Calculated properties

crystal  system  functional  remark  result
an isolated pair of neutral Ru and Sb atoms  lowest electronic state found, relative to the separate atoms  scalar-relativistic Hartree-Fock  not checked against measurements  interaction energy (0.8 Å apart) 632.5 eV; interaction energy (0.9 Å apart) 398.5 eV; interaction energy (1 Å apart) 259.4 eV; interaction energy (1.1 Å apart) 171.6 eV; interaction energy (1.2 Å apart) 114.1 eV; interaction energy (1.3 Å apart) 76.42 eV
an isolated pair of neutral S and In atoms  lowest electronic state found, relative to the separate atoms  scalar-relativistic Hartree-Fock  not checked against measurements; the basis may hold a barely bound electron too tightly  interaction energy (0.45 Å apart) 1946.2 eV
an isolated pair of neutral Mn and Br atoms  lowest electronic state found, relative to the separate atoms  scalar-relativistic CCSD(T)  not checked against measurements  interaction energy (2 Å apart) -1.715 eV
beryllium–germanium neutral-atom pair in isolation  lowest potential curve found, separated-atom asymptote set to zero  scalar-relativistic Hartree-Fock  not checked against measurements  interaction energy (1.4 Å apart) 6.733 eV; interaction energy (1.5 Å apart) 4.140 eV; interaction energy (1.6 Å apart) 2.343 eV; interaction energy (1.8 Å apart) 0.345 eV; interaction energy (2 Å apart) -0.664 eV
tellurium–lutetium neutral-atom pair in isolation  lowest potential curve found, separated-atom asymptote set to zero  scalar-relativistic PBE0  not checked against measurements  interaction energy (0.4 Å apart) 8116.6 eV; interaction energy (0.45 Å apart) 5575.4 eV; interaction energy (0.5 Å apart) 3949.2 eV; interaction energy (0.6 Å apart) 2138.7 eV; interaction energy (0.7 Å apart) 1221.4 eV; interaction energy (0.8 Å apart) 719.1 eV
aluminum–antimony neutral-atom pair in isolation  lowest potential curve found, separated-atom asymptote set to zero  scalar-relativistic Hartree-Fock  not checked against measurements  interaction energy (2 Å apart) 2.069 eV; interaction energy (2.2 Å apart) 0.364 eV; interaction energy (2.4 Å apart) -0.265 eV
chlorine–krypton neutral-atom pair in isolation  lowest potential curve found, separated-atom asymptote set to zero  scalar-relativistic LDA  not checked against measurements  interaction energy (0.5 Å apart) 1193.8 eV; interaction energy (0.6 Å apart) 671.5 eV; interaction energy (0.7 Å apart) 414.3 eV; interaction energy (0.8 Å apart) 271.7 eV; interaction energy (0.9 Å apart) 182.1 eV; interaction energy (1 Å apart) 121.9 eV
fluorine–calcium neutral-atom pair in isolation  lowest potential curve found, separated-atom asymptote set to zero  scalar-relativistic PBE0  not checked against measurements  interaction energy (0.9 Å apart) 49.40 eV; interaction energy (1 Å apart) 30.28 eV; interaction energy (1.1 Å apart) 18.33 eV; interaction energy (1.2 Å apart) 10.15 eV; interaction energy (1.3 Å apart) 4.350 eV; interaction energy (1.4 Å apart) 0.328 eV
neon–antimony neutral-atom pair in isolation  lowest potential curve found, separated-atom asymptote set to zero  scalar-relativistic PBE0  not checked against measurements  interaction energy (0.2 Å apart) 9258.1 eV; interaction energy (0.25 Å apart) 5698.5 eV; interaction energy (0.3 Å apart) 3761.0 eV; interaction energy (0.35 Å apart) 2623.9 eV; interaction energy (0.4 Å apart) 1881.5 eV; interaction energy (0.45 Å apart) 1361.8 eV
an isolated pair of neutral Sc and Ba atoms  lowest electronic state found, relative to the separate atoms  scalar-relativistic PBE0  not checked against measurements  interaction energy (0.25 Å apart) 11686.5 eV; interaction energy (0.3 Å apart) 7510.4 eV; interaction energy (0.35 Å apart) 5075.8 eV; interaction energy (0.4 Å apart) 3579.1 eV; interaction energy (0.45 Å apart) 2612.8 eV; interaction energy (0.5 Å apart) 1926.3 eV
boron–tantalum neutral-atom pair in isolation  lowest potential curve found, separated-atom asymptote set to zero  scalar-relativistic LDA  not checked against measurements; lacks spin-orbit coupling, which matters here  interaction energy (1.3 Å apart) 5.159 eV; interaction energy (1.4 Å apart) 1.118 eV; interaction energy (1.5 Å apart) -0.979 eV; interaction energy (1.6 Å apart) -2.627 eV; interaction energy (1.8 Å apart) -3.917 eV
oxygen–rubidium neutral-atom pair in isolation  lowest potential curve found, separated-atom asymptote set to zero  scalar-relativistic r²SCAN  not checked against measurements  interaction energy (0.15 Å apart) 9845.5 eV; interaction energy (0.2 Å apart) 5727.6 eV; interaction energy (0.25 Å apart) 3689.1 eV; interaction energy (0.3 Å apart) 2441.5 eV; interaction energy (0.35 Å apart) 1665.1 eV; interaction energy (0.4 Å apart) 1171.3 eV
boron–magnesium neutral-atom pair in isolation  lowest potential curve found, separated-atom asymptote set to zero  scalar-relativistic MP2  not checked against measurements  interaction energy (0.7 Å apart) 69.92 eV; interaction energy (0.8 Å apart) 45.89 eV; interaction energy (0.9 Å apart) 31.86 eV; interaction energy (1 Å apart) 22.99 eV; interaction energy (1.1 Å apart) 16.85 eV; interaction energy (1.2 Å apart) 12.25 eV
calcium–tantalum neutral-atom pair in isolation  lowest potential curve found, separated-atom asymptote set to zero  scalar-relativistic Hartree-Fock  not checked against measurements; lacks spin-orbit coupling, which matters here  interaction energy (1.6 Å apart) 14.70 eV; interaction energy (1.8 Å apart) 7.470 eV; interaction energy (2 Å apart) 3.972 eV; interaction energy (2.2 Å apart) 2.115 eV; interaction energy (2.4 Å apart) 1.043 eV
an isolated pair of neutral B and Sr atoms  lowest electronic state found, relative to the separate atoms  scalar-relativistic CCSD(T)  not checked against measurements  interaction energy (1.5 Å apart) 6.873 eV; interaction energy (1.6 Å apart) 5.012 eV; interaction energy (1.8 Å apart) 2.557 eV; interaction energy (2 Å apart) 0.786 eV; interaction energy (2.2 Å apart) -0.109 eV
tin–platinum neutral-atom pair in isolation  lowest potential curve found, separated-atom asymptote set to zero  scalar-relativistic CCSD(T)  not checked against measurements; lacks spin-orbit coupling, which matters here  interaction energy (1.1 Å apart) 202.4 eV; interaction energy (1.2 Å apart) 130.7 eV; interaction energy (1.3 Å apart) 84.35 eV; interaction energy (1.4 Å apart) 53.18 eV; interaction energy (1.5 Å apart) 32.16 eV; interaction energy (1.6 Å apart) 18.46 eV
aluminum–nickel neutral-atom pair in isolation  lowest potential curve found, separated-atom asymptote set to zero  scalar-relativistic MP2  not checked against measurements; less sure, as one determinant describes the pair poorly  interaction energy (0.9 Å apart) 86.46 eV
oxygen–strontium neutral-atom pair in isolation  lowest potential curve found, separated-atom asymptote set to zero  scalar-relativistic ωB97M-V  not checked against measurements  interaction energy (1.6 Å apart) -2.433 eV
neon–zirconium neutral-atom pair in isolation  lowest potential curve found, separated-atom asymptote set to zero  scalar-relativistic ωB97M-V  not checked against measurements  interaction energy (1.1 Å apart) 44.43 eV; interaction energy (1.2 Å apart) 29.68 eV; interaction energy (1.3 Å apart) 19.68 eV; interaction energy (1.4 Å apart) 12.96 eV; interaction energy (1.5 Å apart) 8.518 eV; interaction energy (1.6 Å apart) 5.631 eV
sulfur–potassium neutral-atom pair in isolation  lowest potential curve found, separated-atom asymptote set to zero  scalar-relativistic CCSD(T)  not checked against measurements  interaction energy (0.45 Å apart) 971.0 eV; interaction energy (0.5 Å apart) 730.2 eV; interaction energy (0.6 Å apart) 445.7 eV; interaction energy (0.7 Å apart) 294.8 eV; interaction energy (0.8 Å apart) 199.6 eV; interaction energy (0.9 Å apart) 130.7 eV
vanadium–iodine neutral-atom pair in isolation  lowest potential curve found, separated-atom asymptote set to zero  scalar-relativistic PBE0  not checked against measurements  interaction energy (0.7 Å apart) 637.3 eV; interaction energy (0.8 Å apart) 401.9 eV; interaction energy (0.9 Å apart) 264.8 eV; interaction energy (1 Å apart) 176.6 eV; interaction energy (1.1 Å apart) 116.7 eV; interaction energy (1.2 Å apart) 77.15 eV
yttrium–tungsten neutral-atom pair in isolation  lowest potential curve found, separated-atom asymptote set to zero  scalar-relativistic r²SCAN  not checked against measurements  interaction energy (0.35 Å apart) 9739.8 eV; interaction energy (0.4 Å apart) 6687.4 eV; interaction energy (0.45 Å apart) 4704.6 eV; interaction energy (0.5 Å apart) 3332.5 eV; interaction energy (0.6 Å apart) 1747.3 eV; interaction energy (0.7 Å apart) 993.8 eV
phosphorus–technetium neutral-atom pair in isolation  lowest potential curve found, separated-atom asymptote set to zero  scalar-relativistic ωB97M-V  not checked against measurements  interaction energy (0.5 Å apart) 1203.4 eV; interaction energy (0.6 Å apart) 689.3 eV; interaction energy (0.7 Å apart) 421.5 eV; interaction energy (0.8 Å apart) 265.4 eV; interaction energy (0.9 Å apart) 166.8 eV; interaction energy (1 Å apart) 103.0 eV
an isolated pair of neutral Sc and Cs atoms  lowest electronic state found, relative to the separate atoms  scalar-relativistic LDA  not checked against measurements  interaction energy (0.25 Å apart) 11556.2 eV; interaction energy (0.3 Å apart) 7434.5 eV; interaction energy (0.35 Å apart) 5021.4 eV; interaction energy (0.4 Å apart) 3536.9 eV; interaction energy (0.45 Å apart) 2579.0 eV; interaction energy (0.5 Å apart) 1910.8 eV